formula  symmetry  method  surface energy σ [J/m2]
orthorhombic TiNbAl$_2$(106) slab  Amm2, orthorhombic  r²SCAN  2.07
monoclinic Sr$_2$IrTaO$_6$(112) slab  P2$_1$/c, monoclinic  r²SCAN  1.62